DFT results

an adlayer of CH3CH(CH2)CH3 on Al-terminated D023-ZrAl3(110), 1.47 nm² cell
functional: optB88-vdW//rev-vdW-DF2
remark: not checked against measurements
mean formation energy per adsorbate (4.8 per nm², against CH4(g) and H2(g)): 2.08 eV
mean formation energy per adsorbate (5.4 per nm², against CH4(g) and H2(g)): 2.35 eV

RhCp-covered Rh (100) surface, supercell area of 1.16 nm²
functional: rev-vdW-DF2
remark: not checked against measurements
mean formation energy per adsorbate (0.9 per nm², against Rh(s), CH4(g) and H2(g)): 4.42 eV
mean formation energy per adsorbate (1.7 per nm², against Rh(s), CH4(g) and H2(g)): 4.46 eV
mean formation energy per adsorbate (2.6 per nm², against Rh(s), CH4(g) and H2(g)): 4.55 eV
mean formation energy per adsorbate (3.4 per nm², against Rh(s), CH4(g) and H2(g)): 4.56 eV